Formula & Case & Method & Remark & Result \\
\hline
reaction Ir(EtCp)(cod)* → Ir(cod)* + (EtCp)* on Ir(111) precovered with 3.7 NH per nm² & 1.61 nm² cell, cod: 1,5-cyclooctadiene & rev-vdW-DF2 & this method missed its lab check on clean surfaces' barriers; the search may have missed a lower arrangement of the layer; the saddle is mainly another motion than the bond's breaking & ETS − EIS, with the adsorbed reactant as initial state 1.42 eV \\
BH₂OH* fragmentation step giving BH₂* + OH* on an Ru(0001) slab & - & rev-vdW-DF2 & this method missed its lab check & ETS − EIS, with the adsorbed reactant as initial state 1.35 eV; transition-state energy relative to the gas-phase reactant -0.78 eV \\
surface dissociation step Ti(NH₂)F* + * → Ti(NH)F* + H* on N/Ti-terminated TiN(100) & - & RPBE//rev-vdW-DF2 & the barrier may be too low, as DFT didn't follow the whole path & ETS − EIS, with the adsorbed reactant as initial state 0.85 eV \\
*Mo(CH₂CHCHCH₂)₂ → *Mo(CH₂CHCHCH₂)(CH₂CHCCH₂) + *H over Mo(110) & - & RPBE//rev-vdW-DF2 & the barrier may be far too high, as the path may not begin at the reactant's lowest pose & ETS − EIS, with the adsorbed reactant as initial state 0.85 eV \\
reaction Cu(iPr-amd)* → Cu(CH3CH(CH2)NC(CH3)NCH(CH3)CH3)* + H* on Al-terminated θ-CuAl2(001) precovered with 6.6 CH3 per nm² & 1.83 nm² cell, iPr-amd: N,N'-diisopropylacetamidinate & rev-vdW-DF2 & this method missed its lab check on clean surfaces' barriers; the surface itself rearranges; the layer rearranges into a higher form than its reference, and a lower one may exist & ETS − EIS, with the adsorbed reactant as initial state 1.80 eV; transition-state energy relative to the gas-phase reactant -1.47 eV; ΔETS relative to the clean surface (gas-phase reference for both) 1.39 eV \\
SiI₃OC(CH₃)(CHC(CH₃)(O))* → SiI₂OC(CH₃)(CHC(CH₃)(O))* + I* on Ni/Si-terminated NiSi(111) & - & r²SCAN+rVV10//rev-vdW-DF2 & the same calculation in rev-vdW-DF2 missed its lab check; a lower, chelated state may have been missed; the barrier may be too low, as DFT didn't follow the whole path & ETS − EIS, with the adsorbed reactant as initial state 0.13 eV \\
reaction Si(CH3)2(N(C(CH3)(NCH(CH3)2))(CH(CH3)2))* → iPr-amd* + Si(CH3)2* on Cu(111) & iPr-amd: N,N'-diisopropylacetamidinate & optB88-vdW//rev-vdW-DF2 & the same calculation in rev-vdW-DF2 missed its lab check & ETS − EIS, with the adsorbed reactant as initial state 0.71 eV \\
the reaction Si3H8* → SiH3SiH2SiH2* + H* on Si-terminated C54-TiSi2(111) precovered with 8.8 Si per nm² & 1.36 nm² cell & RPBE//rev-vdW-DF2 & the reactant is unbound in this method, so this means little & ETS − EIS, with the adsorbed reactant as initial state 0.94 eV \\
splitting of surface-bound MoNI₃ into surface-bound MoNI₂ and one iodine adatom on the (001) face of beta-Mo₂N terminated by molybdenum and nitrogen & - & r²SCAN+rVV10//rev-vdW-DF2 & the same calculation in rev-vdW-DF2 missed its lab check; the program warned about an electronic state & ETS − EIS, with the adsorbed reactant as initial state 0.04 eV \\
*CCOH → *CCO + *H over Rh(211) & - & RPBE//rev-vdW-DF2 & - & ETS − EIS, with the adsorbed reactant as initial state 1.22 eV \\
*SiH₃Br → *SiH₂Br + *H on t-MoSi₂(112) (tetragonal phase, Si-terminated) & - & r²SCAN+rVV10//rev-vdW-DF2 & the same calculation in rev-vdW-DF2 missed its lab check & ETS − EIS, with the adsorbed reactant as initial state 0.37 eV; transition-state energy relative to the gas-phase reactant -0.04 eV \\
the reaction SiClF2* → SiClF* + F* on Si-terminated tetragonal WSi2(112) & - & rev-vdW-DF2 & this method missed its lab check; the surface itself rearranges & ETS − EIS, with the adsorbed reactant as initial state 0.35 eV \\
CHNH* dissociation to HCN* + H* on Si-terminated PtSi(011) (cell axes ordered b < a < c) & - & r²SCAN+rVV10//rev-vdW-DF2 & the same calculation in rev-vdW-DF2 missed its lab check & ETS − EIS, with the adsorbed reactant as initial state 1.59 eV \\
reaction cyclo[C(CCH2)CHCHCHCH]* → cyclo[C(C)CHCHCHCH]* + CH2* on Ni-terminated δ-Ni2Si(100) (axes b < a < c) & - & rev-vdW-DF2 & this method missed its lab check & ETS − EIS, with the adsorbed reactant as initial state 1.28 eV; transition-state energy relative to the gas-phase reactant -1.71 eV \\
surface dissociation step CH₂OH* + * → CHOH* + H* on Al/Co-terminated CoAl(110) & - & r²SCAN+rVV10//rev-vdW-DF2 & the same calculation in rev-vdW-DF2 missed its lab check; the slab's lower magnetic state isn't used & ETS − EIS, with the adsorbed reactant as initial state 0.20 eV \\
surface dissociation step AlH(CH₃)* + * → Al(CH₃)* + H* on Al/Rh-terminated RhAl(110) & - & rev-vdW-DF2 & this method missed its lab check; a bond is so stretched that an adsorbate may be little more than its pieces & ETS − EIS, with the adsorbed reactant as initial state 0.03 eV \\